Simulation summary

When the reaction Hf(MeCp)2Me(OMe) → C14H19HfO* + H* (by C-H scission, with the H going to the surface's N; Hf(MeCp)2Me(OMe) = methoxo(methyl)bis(methylcyclopentadienyl)hafnium) on clean TiN(100) (A = 1.16 nm² per cell) is calculated with optB88-vdW//r²SCAN+rVV10 (remark: r2SCAN+rVV10 missed its lab check on barriers), the activation energy from the adsorbed state is 1.11 eV and the transition-state energy relative to the separated reactants is -0.22 eV.
We ran transition-state theory on r²SCAN+rVV10 on the reaction MoO2Cl2 → MoO2Cl* + Cl* at a full inhibitor layer of ethanethiol (bound by EtSH → C2H5S* + ½ H2; 5.9 per nm²) on clean Mo(110) surface (supercell area 1.54 nm², p_gas = 10 Pa) (remark: not checked against measurements; from a constrained structure, not a true saddle; the adsorbed precursor is ionized, so this holds only at about one per cell; the top may be a constrained point on the way into the layer; with estimated vibrations) and found that its log10 of the attempt frequency for reaction from the adsorbed state in s⁻¹ at 400 °C is 12.2 and its log10 of the first-order rate constant for reaction of the adsorbed species, in s⁻¹, at 400 °C is 4.4.
We ran r²SCAN-D4//ωB97X-D3(BJ) on the gas-phase ion-pair formation e⁻ + ZnEt2(PMe3) → ZnEt(PMe3)⁺ + C2H5⁻ + e⁻ (remark: not checked against measurements) and found that its thermochemical threshold Eth(0 K) is 7.45 eV.
When a single Mo adatom on one layer of pseudomorphic Pt on Ru(0001) is calculated with r²SCAN+rVV10 (remark: the added element's arrangement is assumed), the nearest-neighbour distance to Pt at the preferred adsorption site is 2.60 Å, the adatom height at the lowest-energy site, relative to the outermost atom of the clean surface is 2.07 Å, the net Bader charge at the lowest-energy adsorption site is 0.83 e, the Hirshfeld spin moment (absolute value) of the adsorbed atom at its global-minimum adsorption site is 3.40 μB and the E(hcp) − E(fcc) is -0.025 eV.
We ran rev-vdW-DF2 on the reaction Ti(CH3CH(CH3)O)3(CH3C(CH3)O)* → Ti(CH3CH(CH3)O)3* + CH3C(CH3)O* on Al-terminated Al3Ti(110) and found that its TS Ti···O distance (bond cleavage) is 3.83 Å, its TS imaginary mode frequency with a frozen slab (absolute value) is 51 cm⁻¹, its net Bader charge of the adsorbate at the transition state is -2.69 e and its change in forward activation energy on including zero-point energy is -0.03 eV.
We ran r²SCAN+rVV10 on the reaction benzotriazole → C6H4N3* + H* (by N-H scission, opening one of the surface's Si-N bonds) on a-Si₃N₄ with an areal density of 4.3 per nm² for NH₂ and 4.3 per nm² for NH (A = 1.16 nm² per cell) (remark: not checked against measurements; its edge-sharing tetrahedra may be unusually reactive; one patch of a glass that a learned potential made; the slab has a lower form) and found that its ΔE, separated reactants → adsorbed products is -0.82 eV.
When Pca2₁ Hf₀.₅Zr₀.₅O₂ with an uncompensated oxygen-vacancy concentration of 1.56% of the O sublattice ((001) film, -2% biaxial strain, Hf₁₆Zr₁₆O₆₃ SQS cell, single domain, axis 1 = long axis, axis 3 ∥ P (fluorite reference)) is calculated with r²SCAN+rVV10 (remark: not checked against measurements), the second-order elastic constant C44 is 96 GPa, the second-order elastic constant C55 is 106 GPa and the second-order elastic constant C66 is 153 GPa.
When gaseous [VEt4]2 is calculated with r²SCAN-D4//PBE0-D3(BJ) (remark: a ground state's spin is unsure; a species has a lower, rearranged form), the E(S = 1) − E(S = 0) is 0.1 kJ mol⁻¹.
We ran ωB97M-V//r²SCAN+rVV10 with a CCSD(T) cluster correction on the reaction O-Si(OEt)3* + H2O → O-Si(OH)(OEt)2* + EtOH (co-reactant's ligand exchange; following O-H* + Si(OEt)4 → O-Si(OEt)3* + EtOH; the grafted Si is bonded to one O of the surface) on SiO₂(101) surface (α-cristobalite) bearing 4.9 OH/nm² as single silanols (A = 1.63 nm² per surface cell) (remark: not checked against measurements) and found that its adsorption energy before reaction, E(adsorbed) − E(separated) is -0.67 eV, its energy of the separated products relative to the separated reactants is 0.32 eV, its pre-desorption reaction energy, from separated reactants to adsorbed products is -0.04 eV and its desorption energy of the gas-phase product is 0.36 eV.
When an N atom (bonded to 2 Si at 1.74 to 1.78 Å and 1 Ga at 1.83 Å; 3.0 Å from the defect's centre; 1.1 Å into the amorphous Si3N4 from the interface at the Ga face (0001) of GaN) at an N vacancy (charge +3; 1.4 Å into the GaN from the interface at the Ga face (0001) of GaN) in a stack of Si₃N₄/GaN structure with polar interfaces is calculated with r²SCAN ΔSCF on HSE06 geometries (remark: atoms' shifts narrowly missed their lab check; one small model of the interface), the change in the same atom's N 1s binding energy on introducing the defect is 1.49 eV.
We ran r²SCAN+rVV10 on a t-HfO₂ (101) slab in vacuum (P42/nmc, 5 cation layers) (indexing cell 3.6 Å × 3.6 Å × 5.2 Å, NH₃ uptake of 1 per 45 Å² per side) (remark: not checked against measurements; it may have no barrier to the lower form; only metastable) and found that its average Bader charge on the cations of cation plane 1, counting inwards from the surface (mean of the two sides) is 2.64 e, its average Bader charge on the cations of cation plane 2, counting inwards from the surface (mean of the two sides) is 2.67 e and its average Bader charge on the cations of cation plane 3, counting inwards from the surface (mean of the two sides) is 2.67 e.
We ran scalar-relativistic r²SCAN on an isolated pair of neutral W and Au atoms (lowest electronic state found) and found that its highest occupied one-electron energy level at an internuclear separation of 1.6 Å is -3.74 eV, its highest occupied one-electron energy level at an internuclear separation of 1.8 Å is -3.92 eV, its highest occupied one-electron energy level at an internuclear separation of 2 Å is -4.22 eV, its highest occupied one-electron energy level at an internuclear separation of 2.2 Å is -4.50 eV and its highest occupied one-electron energy level at an internuclear separation of 2.4 Å is -4.77 eV.
When a surface O atom (bonded to H and 2 Al, and to In of the adsorbate; donating 2 H bonds to O; 0.1 Å above the adsorbate-free surface's top heavy atom) beside intact adsorbed InEt3 on hydroxylated α-Al2O3(0001), with 15.3 bridging OH per nm² (coverage 0.73 per nm²) is calculated with HSE06 ΔSCF on r²SCAN+rVV10 geometries (remark: its lab check passed, but had no case like this), the O 1s XPS peak position on a binding-energy scale zeroed at the adsorbate-free surface's vacuum level and calibrated with one measured line is 535.75 eV and the O 1s core-level shift with respect to the substrate line is 1.59 eV.
When an N atom (bonded to 2 C and Si, and to Ru of the surface; one of 2 alike) of intact adsorbed SiH2(NMe2)2 on clean RuAl(110) (adsorption density 1.00 nm⁻²) is calculated with r²SCAN ΔSCF on r²SCAN+rVV10 geometries (remark: its lab check passed, but had no case like this; at best metastable, as a reacted form is lower), the N 1s XPS peak position on a Fermi-referenced binding-energy scale calibrated with one measured line is 398.23 eV.
We ran DFT-r2SCAN on an O atom (bonded to 1 In and 2 Ga; 3.89 Å from the defect) at interstitial H (charge -1; as a hydroxyl; nearest metals Zn at 2.3 Å, Ga at 2.3 Å, Ga at 2.5 Å, Ga at 2.6 Å and Zn at 2.9 Å) in amorphous InGaZnO₄ (remark: such values missed their lab check; a learned potential made the glass; it may ionize in a larger cell; metals trap two of the electrons, and in HSE06 such forms are almost never as stable as charge +1) and found that its oxygen-17 quadrupolar coupling C_Q is 4.63 MHz and its quadrupole asymmetry parameter η is 0.34.
When a 5-layer stack of MoS2 in AbA CaC AcA CbC BcB stacking (sites lettered from the bottom, anions in capitals) is calculated with HSE06 on r²SCAN+rVV10 geometries (remark: not checked against measurements), the VB edge position at Γ relative to E_vac on the upper side is -5.793 eV, the layer-resolved VBM weight (layer 1, numbered bottom to top) is 5 %, the layer-resolved VBM weight (layer 2, numbered bottom to top) is 19 %, the layer-resolved VBM weight (layer 3, numbered bottom to top) is 34 %, the layer-resolved VBM weight (layer 4, numbered bottom to top) is 34 % and the layer-resolved VBM weight (layer 5, numbered bottom to top) is 8 %.